At the GGA-PBEsol level, YScTaNbO8 [P2] (+1% uniaxial strain along [100]) shows a ΔE vs. the undeformed cell of 0.626 meV atom⁻¹ and a uniaxial stress (tension positive) of 1.648 GPa.
According to PET-MAD-S 1.6+D3(BJ) (machine-learned potential), monoclinic ZnN$_{6}$ [C2] has a softest optical mode frequency at q = 0 (negative if unstable) of 46.80 1/cm.
At the r2SCAN+D3(BJ) level, HfSe2 [P63/mmc] shows a G$_{Hill}$ of 19.65 GPa, a Hill Young's modulus E$_{H}$ of 50.28 GPa, a total-energy difference E − E_Pnma of -60.35 meV atom⁻¹ and a polycrystalline Poisson's ratio ν (Hill average) of 0.279.
At the r²SCAN level, cubic MnCu$_{2}$Ga [Fm$\bar{3}$m] (Fm-3m starting geometry) shows a net spin moment of 0.97 μB/atom.